Compound  Case  Theory  Remark  Result
Si–Ge oxidation reaction between HO2⁻ and the Si(GeH3)(OH)2–GeH3 molecular cluster model of SiGe in aqueous solution  stepwise oxidative pathway, 1 M etchant, 2 added explicit waters  LC-ωPBE-D3(BJ)/SMD//B3LYP-D4  this method missed its lab check; no saddle was found, so a constrained structure stands in for it  activation free energy from the separated reactants to the first transition state (Si–O bond formation) at 25 °C 29.3 kJ mol⁻¹
aqueous-phase oxidation of the Si-Si bond of SiF3-SiF3 (Si cluster model) by H2O2  stepwise oxidative pathway, 1 M etchant, 3 added explicit waters  ωB97M-V/C-PCM//B3LYP-D4  this method missed its lab check; in ωB97M-V/SMD it lies below a neighboring minimum, so is no barrier from that side  activation free energy from the separated reactants to the first transition state (Si–O bond formation) at 25 °C 4.8 kJ mol⁻¹; Gibbs energy of the second transition state relative to the separated reactants (25 °C) 7.0 kJ/mol; Gibbs free energy of TS4 relative to the separated reactants (Si-O formation, H transfer) at 25 °C -0.8 kJ mol⁻¹